{"formula": "Te2MoO9", "sg": "Cmmm", "xc": "HSE06@PBE", "calculated band gap [eV]": 1.48}
{"formula": "h-boron nitride", "sg": "P6_3/mmc", "xc": "r2SCAN meta-GGA", "calculated band gap [eV]": 4.12, "measured": "band gap 5.96 eV (hexagonal, quasi-direct)"}
{"formula": "cesium strontium bromide", "sg": "P1", "case": "at 1 GPa", "xc": "GW (G0W0 from PBE)", "calculated band gap [eV]": 6.33}
{"formula": "InBN2", "sg": "R3m", "case": "at 8 GPa", "xc": "GW (G0W0 from PBE)", "calculated band gap [eV]": 1.60}